First-principles data

According to rev-vdW-DF2, the band of the Si-H stretch of SiH bonded to three Si (2 modes per cell) at the reacting site after the step Si2H6(g) → SiH3* + SiH3* (at two bonded surface atoms (bare Ge and bare Ge)) on (110)-oriented silicon with hydrogen surface termination outside the reaction site (cell area 1.3 nm²) (remark: the product may have lower forms) has a harmonic wavenumber (intensity-weighted mean) of 2088 cm-1.